DFT results

r2SCAN+rVV10 run on free-standing (1̄11) slab of monoclinic (P21/c) HfO₂ with 6 cation layers, 2×1 cell, bare (remark: not checked against measurements) finished: average net cation charge from Bader analysis in cation layer 1 from the surface, mean of both surfaces = 2.62 e, average net cation charge from Bader analysis in cation layer 2 from the surface, mean of both surfaces = 2.66 e, average net cation charge from Bader analysis in cation layer 3 from the surface, mean of both surfaces = 2.66 e
r2SCAN+rVV10 run on a free-standing (110) film of 6 cation layers cut from tetragonal (P42/nmc) ZrO2, indexed on a 3.6 × 3.6 × 5.2 Å cell, with 2 NH3 taken up on each face per 26 Å² cell (remark: not checked against measurements; it may have no barrier to the lower form; only metastable) finished: average net cation charge from Bader analysis in cation layer 1 from the surface, mean of both surfaces = 2.64 e, average net cation charge from Bader analysis in cation layer 2 from the surface, mean of both surfaces = 2.68 e, average net cation charge from Bader analysis in cation layer 3 from the surface, mean of both surfaces = 2.69 e